formula  symmetry  case  method  remark  result
Cs2GeF2Cl4  I4/mmm, tetragonal  external pressure of 1 GPa  HISS  -  calculated band-gap energy 5.08 eV
intermetallic SrYZn4  Immm, orthorhombic  -  r2SCAN  -  density ρ 5.475 g/cm³; average nearest-neighbor distance ⟨dNN⟩ 2.755 Å; a-axis length 4.389 Å; cell length b 7.769 Å; c 7.793 Å; average Sr-site bond length (12 nearest neighbors) 3.250 Å
VRuFe4  F-43m  on the lattice of TaRuFe4  MACE-MPA-0 (machine-learned potential)  without LO-TO splitting  highest optical phonon frequency at Γ 247 cm-1
intermetallic VWCu2  Cmmm, orthorhombic  -  LDA  -  V/N 12.5 Å³ per atom
CdSnZn2Te4 (cadmium tin zinc telluride)  I-4, tetragonal  uniaxial strain ∥ [001]: -0.75%  vdW-DF2  -  calculated smallest direct gap 1.192 eV
NbNi6Sn  P4/mmm  -  r2SCAN  -  enthalpy of formation -0.20 eV atom⁻¹
AcSCl  F-43m, cubic  -  r2SCAN  -  V/N 29.3 Å³ per atom
CaFeCoSiP  Imm2, orthorhombic  -  r2SCAN  -  density ρ 4.944 g/cm³; average nearest-neighbor distance ⟨dNN⟩ 2.369 Å; average nearest-neighbor distance around Co (CN = 4) 2.220 Å; average nearest-neighbor distance around Fe (CN = 4) 2.220 Å
Pd4AgGaP (palladium silver gallium phosphide)  P4/mmm, tetragonal  -  HSE06  -  enthalpy of formation -0.58 eV atom⁻¹
Lu4SnC2Sb  P-6m2  -  PET-OMAD-S (machine-learned potential)  without LO-TO splitting  highest optical phonon frequency at Γ 482 cm-1
Cs2KAl3Bi3H3  R3, rhombohedral  -  SevenNet-l3i5 (machine-learned potential)  -  Hill shear modulus 7.04 GPa; E_VRH 17.96 GPa; highest phonon frequency at q = 0 for the cell used in the calculation 1345 cm-1; ΔH_mix relative to CsAlBiH (P3m1) and KAlBiH (P3m1) 2.603 meV atom⁻¹; Hill-averaged Poisson ratio 0.276; polycrystalline P-wave velocity 2.205 km s⁻¹
NaAgHgGeSSe3  P1  +2% biaxial strain in the (010) plane  PET-OMat-S (machine-learned potential)  -  V/N 28.0 Å³ per atom
Pb3MgSnTe5  R3m  -  HSE06  -  calculated smallest direct gap 0.949 eV
ScInS3 (scandium indium sulfide)  P21/m, monoclinic  same cell size and shape as ScInSe3  HSE06  -  calculated smallest direct gap 2.787 eV
intermetallic TiFe2Co2Au  Imm2, orthorhombic  -  EAM (force field)  without LO-TO splitting  highest optical phonon frequency at Γ 419 cm-1
ZrMoNiSi3 (zirconium molybdenum nickel silicide)  Amm2, orthorhombic  -  r2SCAN+rVV10  -  electronic density of states near the Fermi level (within about 0.2 eV) 0.438 states/eV per atom